When the Cd2ZnTe3(100) surface in C2, monoclinic (20.2 Å slab) is calculated with HSE06, the theoretical direct band gap is 1.959 eV.